the reaction (CH3)3CNH2* → CH3C(CH2)(CH3)NH2* + H* on Ir(111) precovered with 1.9 (MeCp) per nm² (1.61 nm² cell) was studied in optB88-vdW//rev-vdW-DF2 (remark: the same calculation in rev-vdW-DF2 missed its lab check on clean surfaces' barriers; any barrier to entering the layer is left out), where its E_TS relative to the gas-phase reactant equals -0.41 eV. Within RPBE//rev-vdW-DF2, the reaction Ru(EtCp)(dmpd)* → Ru(EtCp)* + dmpd* on Ru(10-15) precovered with 5.9 NH per nm² (1.69 nm² cell, dmpd: 2,4-dimethylpentadienyl) (remark: the layer rearranges into a higher form than its reference, and a lower one may exist; the search may have missed a lower arrangement of the layer) is found to have an E_TS relative to the gas-phase reactant of 1.30 eV. the surface reaction SiHCl₃_ad → SiCl₃_ad + H_ad on Si-terminated TaSi₂(101̄2) in the presence of 7.9 coadsorbed Br per nm² (slab area 1.53 × 10⁻¹⁴ cm² per cell) was studied in optB88-vdW//rev-vdW-DF2 (remark: the same calculation in rev-vdW-DF2 missed its lab check on clean surfaces' barriers; the layer has a lower arrangement that the search missed; the barrier may be too high, as the path starts above the reactants' lowest state; the surface itself rearranges; the layer rearranges into a higher form than its reference, and a lower one may exist; may include a further rebuilding of the surface), where its E_TS relative to the gas-phase reactant equals 1.70 eV. the reaction Ni(iPr-amd)2* → Ni(CH3CH(CH2)NC(CH3)NCH(CH3)CH3)(iPr-amd)* + H* on Al/Ni-terminated NiAl(110) precovered with 3.0 C2H5 per nm² (1.64 nm² cell, iPr-amd: N,N'-diisopropylacetamidinate) was studied in rev-vdW-DF2 (remark: this method missed its lab check on clean surfaces' barriers; the surface itself rearranges; any barrier to entering the layer is left out), where its E_TS relative to the gas-phase reactant equals 0.14 eV.